{"formula": "reaction Cu(cyclo[CCHCHCHCH])(P(CH3)3)* → Cu(P(CH3)3)* + cyclo[CCHCHCHCH]* on Al-terminated θ-CuAl2(001)", "xc": "rev-vdW-DF2", "remark": "this method missed its lab check; no saddle, as the path falls straight to the products", "ΔE_max of the proposed path vs. adsorbed reactant [eV]": 0.04}
{"formula": "C (carbon)", "sg": "Fd3̄m", "case": "germanium replacing carbon at the Frank partial dislocation bordering an inserted extra plane, Burgers vector 1/3⟨111⟩, line along ⟨110⟩, fault plane (111), core structure: 5/7 ring, with every atom fourfold, one defect per 10.1 Å of line", "xc": "HSE06 on r²SCAN geometries", "remark": "not checked against measurements", "most stable charge state at the dislocation core with the Fermi level at mid-gap [e]": 0.00, "lowest-formation-energy charge state in the bulk crystal, EF at midgap [e]": 0.00, "core-site defect level (0/-1) above bulk Ev [eV]": 3.78, "core-site defect level (-1/-2) above bulk Ev [eV]": 4.19}